First-principles data

Calculations on orthorhombic barium chloride ((100) in-plane biaxial strain of +1.5%) with DFT-PBEsol yield a static dielectric constant of 10.6. As measured, unstrained BaCl2 (Pnma) has a static permittivity of 9.81 (298 K).
Calculations on KLaRu2O6 [Amm2] (+3.6% biaxial strain in the (001) plane) with DFT-r2SCAN yield a volume of 12.7 Å³/atom.
With vdW-DF, we obtain for a nanosheet of bismuth sulfide (Bi2S3) an electron affinity of 5.47 eV.
With DFT-PBEsol, we obtain for orthorhombic silver metagermanate (Ag2GeO3) [Pmmn, orthorhombic] a bulk modulus of 103 GPa.